When CaC2 (I4/mmm) is measured, the refractive index is 1.75. According to PBEsol, CaC2-III in C2/m has a min. optical phonon freq. at Γ (imag. as negative) of 92.72 1/cm, an average high-frequency dielectric constant of 4.088 and a long-wavelength index of refraction (isotropic average) of 2.022.